Simulation summary

compound, space group, case, method, result
Mg2BN2Br, -, "(010) film, about 10 Å thick, with Al for the outermost B", r2SCAN, IP 5.09 eV
Ca3Ag2F8, P2/m, -, HSE06, computed band gap 4.34 eV